First-principles data

crystal & case & method & remark & overall reaction energy, separated reactants to separated products [eV] \\
\hline
amorphous HfO$_2$ with 6.7 OH per 100 Å² of surface & reaction [C4H9S]* + Y(MeCp)3 → MeCp* + [C4H9S]Y(MeCp)2 (Y(MeCp)3 = tris(methylcyclopentadienyl)yttrium) at a full inhibitor layer of butanethiol (bound by BuSH + OH* → C4H9S* + H2O; 3.3 per nm²), 1.19 nm² cell & optB88-vdW//r2SCAN+rVV10 & not checked against measurements; one patch of a glass that a learned potential made & 1.17 \\